When a C atom (in C3H5O2; bonded to 2 O and C) of reacted EtCOOH (split into C3H5O2 (on Hf) and H (on O)) on bare (-111) surface of monoclinic HfO2 (at a coverage of 0.76/nm²) is calculated with r2SCAN on r2SCAN+rVV10 geometries (remark: other products may be lower; less sure, as electrons probably drifted into a level that the hole pulls down), the Bader charge of C (with the core hole, counting its charge) is 0.48 e and the adsorbate's gain of Bader electrons with the core hole (which overstates the charge transfer) is 0.29.